DFT results

formula & space group & method & result \\
\hline
BiHg3I3 & R3m & r2SCAN+rVV10 & formation energy -0.23 eV/atom \\
Mg2GeTeBr4 & P3m1 & HSE06 hybrid DFT & calculated band gap 1.25 eV \\
BaAl2Se2S2 & C2 & HSE06 hybrid DFT & formation energy -1.57 eV/atom \\
MgIr2O6 & C2/m & r2SCAN meta-GGA & largest atomic moment 0.70 μB; magnetisation 0.00 T; lead of parallel spins over the best other order -43 meV per magnetic atom \\
CoAlO3 & R32 & r2SCAN+U & density 5.23 g/cm³ \\
EuCuBeSi2 & I-4m2 & r2SCAN meta-GGA & density 5.87 g/cm³; cohesive energy 4.28 eV/atom; states at Fermi level 0.417 per eV per atom \\
Mn6FeCo3 & P4/nmm & r2SCAN meta-GGA & volume 12.7 Å³/atom \\
KI2 & Cmme & r2SCAN meta-GGA & formation energy -1.01 eV/atom \\
SrGeP2 & I-42d & HSE06 hybrid DFT & calculated least direct gap 1.88 eV \\
RbMnO2 & C2/m & r2SCAN+U+rVV10 & volume 14.0 Å³/atom \\
VReF6 & R-3 & r2SCAN+U & calculated least direct gap 1.46 eV \\
CsCl-type RhIn & Pm-3m & the RPA on formation and cohesion (on PBEsol's orbitals) & cohesive energy by the RPA 4.39 eV per atom \\
SrLaMgRuO6 & Pc & r2SCAN meta-GGA & volume 12.2 Å³/atom \\
Li2SrSb2 & P4/nmm & r2SCAN+rVV10 & formation energy -0.87 eV/atom \\
Cs3Ag2AuP2 & C2/m & HSE06 hybrid DFT & calculated band gap 1.93 eV \\
Mg2ZnN2 & I4/mmm & HSE06 hybrid DFT & calculated least direct gap 1.43 eV \\